Computed values

tetragonal Ag3AuIn2Ga2Te8 (P-4, #81), temperature: 900, bands: hse06, carriers: holes, doping: 19 / phonons at Γ and the response to a field (r2SCAN+rVV10) / static relative permittivity supplied to AMSET: 13.9 / effective polar optical phonon energy: 14 meV